Calculated properties

Q: What does r2SCAN on HSE06 geometries give for the N-N pair (N_i–N_i) in GaN (charge +1, spin 1/2, about C1 symmetry, nucleus: Ga with 4 N at 1.93 to 1.94 Å, 2.72 Å from the atom with the most spin) (remark: the isotropic part lacks core polarization; in a test radical the isotropic part was over 25% off the all-electron value)?
A: The gallium-69 contact hyperfine constant is 62.5 MHz and the Ga-69 dipolar hyperfine constant A_dip (A∥ = A_iso + 2A_dip) is 3.97 MHz.